First-principles data

r²SCAN gives the (001) surface of SrIrIn6 (Pmma) (ending in In over 2 In) an electron work function of 4.25 eV.

r²SCAN predicts that RhNb$_{3}$(100) (Pm-3n) (top layer Nb, then Nb$_{2}$Rh) has an electron work function of 3.84 eV.

r²SCAN gives RuMgCa$_{2}$O$_{6}$(10-1) (P2$_{1}$/c) (top layer O, then O) an electron work function of 5.52 eV.

r²SCAN predicts that RuLaGe$_{3}$(101) (I4mm) (top layer Ge, then Ge and Ru) has an electron work function of 4.81 eV.